First-principles data

formula	symmetry	theory	remark	formation enthalpy [eV atom⁻¹]	expt.
B3PAsSb	P3m1	revTPSS	doubtful: it includes the strain energy of another functional's geometry	0.11	-
K2RbFrOI2	I4mm, tetragonal	r2SCAN meta-GGA	-	-1.57	-
AlNaP2Se3S3	P1, triclinic	vdW-DF2	-	-0.60	-
CaBiO2Cl	Cmcm	r2SCAN+rVV10	doubtful: it includes the strain energy of another functional's geometry	-2.29	-
Sc4InAlN6	C2/m	rev-vdW-DF2	doubtful: it includes the strain energy of another functional's geometry	-1.55	-
Rb4TeSeS4	Cm, monoclinic	HSE06 hybrid DFT	-	-0.88	-
ZnNiRuY2	Imm2, orthorhombic	HSE06 hybrid DFT	-	-0.46	-
Au5Nb	Cmmm, orthorhombic	MACE-MPA-0 (machine-learned potential)	doubtful: it relaxed to a cell whose proportions differ from the given one's by over 8%	0.02	-
CaHfO3	R3c	DFT-LDA	-	-3.81	CaHfO3 (Pnma): formation enthalpy -3.755 eV/atom (298 K)
AgCsC2	P42/mmc, tetragonal	r2SCAN+D3(BJ)	-	0.31	-
BiGaO3	R3c	DFT-LDA	-	-1.82	-
CdGe2Br6	C2/m	r2SCAN+rVV10+SOC	-	-0.92	-